r²SCAN gives Co(IO3)2 (P21) (600 K) a lattice thermal conductivity (a) of 1.5 W/(m K), a lattice thermal conductivity (b) of 0.86 W/(m K) and a lattice thermal conductivity (c) of 1.5 W/(m K). r2SCAN+U gives Ruddlesden-Popper Sr3Fe2O6 (I4/mmm) (300 K) a lattice thermal conductivity of 5.1 W/(m K), an isotopically pure lattice thermal conductivity of 5.1 W/(m K), a lattice thermal conductivity in 100 nm grains of 3.8 W/(m K), a lattice thermal diffusivity of 2.1 mm²/s, an isochoric heat capacity of 2.49 MJ/(m³ K) and a heat capacity weighted anharmonic linewidth percent of frequency of 2.8.